dissociation of adsorbed Si2H6 into adsorbed SiH3SiH2 and H on Cl-precovered Mo(321) (7.2 Cl atoms per nm²), cell cross-section 1.11 nm^2 / rev-vdW-DF2 (remark: the layer rearranges into a higher form than its reference, and a lower one may exist) / length of the breaking Si-H bond in the transition state 2.02 Å / TS imaginary mode frequency with a frozen slab (absolute value) 470 cm⁻¹ / net charge on the adsorbate at the saddle point (Bader partitioning) -0.52 e / ZPVE correction to the forward barrier height -0.05 eV